Simulation summary

* PtGeS (space group Pca2₁), carriers: electrons: HSE06 with spin-orbit coupling where it matters, over all directions electron effective mass m* 0.26 mₑ
* LiBeSb (space group F4̄3m): HSE06 with spin-orbit coupling where it matters electron effective mass m* 0.43 mₑ
* Li₂GaGeO₃N (space group Pmn2₁): r²SCAN electron effective mass m* 0.36 mₑ
* Ca₂H₂O (space group P3̄m1): r²SCAN electron effective mass m* 0.85 mₑ
* Ag₅Ta₃F₂₀ (space group Cmm2): r²SCAN, without spin-orbit coupling, over all directions electron effective mass m* 1.00 mₑ
* SnICl (space group Pnma): r²SCAN, without spin-orbit coupling, over all directions electron effective mass m* 0.66 mₑ
* ZnAl4P4S (space group R3m): HSE06 with spin-orbit coupling where it matters, over all directions electron effective mass m* 0.37 mₑ
* InSiPSe (space group R3m): HSE06 with spin-orbit coupling where it matters, over all directions electron effective mass m* 0.37 mₑ